Simulation summary

Task: estimate the r²SCAN result for a Pd₂₅Ge₉(101̄1) slab (space group P3̄) (2 Pd (out of 3 Pd) termination above Pd).
Answer: work function 4.61 eV